Crystal, Case, Functional, Remark, Result
Nb + Re system (two neutral atoms in free space), "pair energy minus the sum of the isolated-atom energies, lowest state found", scalar-relativistic LDA, "not checked against measurements; lacks spin-orbit coupling, which matters here", interaction energy (1.8 Å apart) -6.462 eV; interaction energy (2 Å apart) -7.391 eV
an isolated pair of neutral Cr and I atoms, "lowest electronic state found, relative to the separate atoms", scalar-relativistic Hartree-Fock, not checked against measurements, interaction energy (2.2 Å apart) -0.563 eV
Xe + Pb system (two neutral atoms in free space), "pair energy minus the sum of the isolated-atom energies, lowest state found", scalar-relativistic LDA, "not checked against measurements; lacks spin-orbit coupling, which matters here", interaction energy (3.25 Å apart) -0.325 eV
Cl + I system (two neutral atoms in free space), "pair energy minus the sum of the isolated-atom energies, lowest state found", scalar-relativistic LDA, not checked against measurements, interaction energy (0.25 Å apart) 9343.9 eV; interaction energy (0.3 Å apart) 6216.7 eV; interaction energy (0.35 Å apart) 4197.4 eV; interaction energy (0.4 Å apart) 2944.5 eV; interaction energy (0.45 Å apart) 2140.1 eV; interaction energy (0.5 Å apart) 1605.4 eV